Task: estimate the Meep, on r2SCAN result for orthorhombic La₆TiRu₂N₉ (Immm) (gap: HSE06, wavelength: 248, period: 100, width: 30, height: 150).
Answer: wire-grid extinction ratio at 248 nm 31.3 dB and wire-grid transmittance at 248 nm 46 %

Task: estimate the Meep, on PBEsol with the gap of HSE06 result for 3R-CuRhO₂ (gap: HSE06, wavelength: 248, period: 100, width: 30, height: 150).
Answer: wire-grid extinction ratio at 248 nm 46.4 dB and wire-grid transmittance at 248 nm 38 %

Q: What does Meep, on r2SCAN give for trigonal Ba₄Pb₃Ti₄Nb₄O₂₄ (P3̄m1)?
A: The wire-grid extinction ratio at 248 nm is 35.1 dB and the wire-grid transmittance at 248 nm is 43 %.

Task: estimate the Meep, on r2SCAN with the gap of HSE06 result for chalcopyrite lithium indium ditelluride (I4̄2d).
Answer: wire-grid extinction ratio at 248 nm 39.5 dB and wire-grid transmittance at 248 nm 43 %